DFT results

Calculations on zirconium at the aluminum position in α-Al2O3 (neutral charge state with 1 unpaired electron) with DFT (r2SCAN) yield a dNN(Zr–O) of 1.99 Å, a k_stretch(Zr–O) for the nearest O of 16.0 eV/Å², a separation of zirconium from its 2nd nearest neighbouring oxygen atom of 2.07 Å, a bond-stretching force constant between zirconium and its 2nd closest oxygen atom of 14.1 eV/Å², a Zr–O distance (3rd nearest O atom) of 2.08 Å and a Zr–O stretching force constant for the 3rd nearest O atom of 12.8 eV/Å².